Simulation summary

We ran HSE06 on a substitutional germanium impurity neighboring a substitutional oxygen impurity in cubic diamond (carbon) (charge +1, spin 1/2, about Cs symmetry, nucleus: C with 4 C at 1.48 to 1.55 Å, 1.48 Å from the atom with the most spin, mean of 2 alike) and found that its principal ¹³C hyperfine value (smallest in size) is -24.0 MHz, its principal ¹³C hyperfine value (middle in size) is -27.5 MHz, its principal ¹³C hyperfine value (largest in size) is -29.2 MHz and its core-polarization part of the isotropic ¹³C hyperfine coupling is 2.59 MHz.
We ran HSE06 on a gallium atom occupying a silicon lattice site neighboring a vanadium atom occupying a silicon lattice site in 4H-carborundum (4H polytype, charge -1, spin 1/2, on the hexagonal site of Si and the quasi-cubic site of Si, about Cs symmetry, nucleus: C with 3 Si at 1.87 Å and 1 V at 1.97 Å, 1.97 Å from the atom with the most spin, mean of 2 alike) and found that its principal ¹³C hyperfine value (smallest in size) is -15.9 MHz, its principal ¹³C hyperfine value (middle in size) is -18.0 MHz, its principal ¹³C hyperfine value (largest in size) is -19.3 MHz and its core-polarization part of the isotropic ¹³C hyperfine coupling is 3.28 MHz.
When C on Al's site next to Zn on Al's site in α-Al2O3 (R-3c) (charge -1, spin 1/2, about C1 symmetry, nucleus: C with 3 O at 1.36 to 1.40 Å, part of the defect and with the most spin) is calculated with HSE06, the principal ¹³C hyperfine value (smallest in size) is 300 MHz, the principal ¹³C hyperfine value (middle in size) is 300 MHz, the principal ¹³C hyperfine value (largest in size) is 539 MHz and the core-polarization part of the isotropic ¹³C hyperfine coupling is -87.4 MHz.